First-principles data

According to r2SCAN, a (11-20)-oriented rhombohedral Sc4Zn2InGa surface (R-3m) (terminated by Sc4Zn2InGa over Sc4Zn2InGa) has a direction-averaged surface stress (tensile positive) of 1.4 N/m.
At the r2SCAN level, Si on Ga's site next to a vacancy of As in zinc-blende GaAs (F-43m) (remark: Si_Ga–v_As(-1) can rearrange into a lower defect; Si_Ga–v_As(-2) can rearrange into a lower defect; Si_Ga–v_As can rearrange into a lower defect; at or just beyond a band edge in HSE06) shows a (-1/-2) CTL above the VBM of 1.19 eV.
According to r2SCAN+U, a neutral O vacancy in VO(SeO3) (P21/c) (site 4e at 0.44 0.51 0.81, O-rich) has an E_form of 2.52 eV.
At the r2SCAN+rVV10 level, the random-alloy phase of Cu0.75Ag0.25GaTe2 (I-42d) shows a ΔH_f of -0.31 eV per atom.
At the HSE06 level, the (31-42) surface of Sr7Zr(BO3)6 (R-3) (ending in 2 O over O, from the bulk band edges) shows a conduction band minimum below the vacuum level of 0.78 eV.
According to HSE06, the (111) surface of half-Heusler TiIrSb (F-43m) (ending in Sb over Ir, from the bulk band edges) has an E_vac − E_VBM of 4.98 eV.
At the r2SCAN with HSE06 band edges level, a S_{O} center in CrVO4-type indium phosphate (Cmcm) (at (x, y, z) = (0.24, 0.47, 0.25), Wyckoff 8g) shows a number of unpaired spins in charge state +1 of 1 and a number of unpaired spins in charge state 0 of 0.00.
At the r2SCAN with HSE06 band edges level, a Fe_{In} center in rhombohedral Bi3InO6 (R-3) (crystallographic site 3a located at 0, 0, 0) (remark: further charges may be stable) shows a (+2/+1) CTL above the VBM of 0.86 eV, a (+2/+1) CTL below the CBM of 2.52 eV, a (+1/0) CTL above the VBM of 1.00 eV, a (+1/0) CTL below the CBM of 2.39 eV, a (0/-1) CTL above the VBM of 2.51 eV and a (0/-1) CTL below the CBM of 0.88 eV.